Simulation summary

| formula | case | theory | remark | result |
|---|---|---|---|---|
| clean monoclinic HfO$_2$(001) surface | C atom (bonded to 3 H and C, and to Hf of the surface; one of 2 alike) of intact adsorbed ZnEt2, θ = 0.95 nm⁻² | HSE06 ΔSCF on r2SCAN+rVV10 geometries | not checked against measurements; the surface is metastable, as it has a lower form | core-level C 1s binding-energy shift (relative to C bonded to 3 H and C in gaseous ZnEt2) 0.26 eV |
| 2H-MoS$_2$ (space group P63/mmc) with Fe replacing 4.17% of the Mo atoms (7.7×10²⁰ cm⁻³) | bulk van der Waals crystal, ordered neutral dopants, lattice fixed at undoped-host r2SCAN+rVV10 values, mm2 (C2v) site, without spin-orbit coupling | TASK on r2SCAN+rVV10 geometries | not checked against measurements; another form is close in energy, and other methods may prefer it | share of the conduction band edge on Fe 6.7 %; spin splitting of the conduction band edge (minority minus majority) -0.076 eV |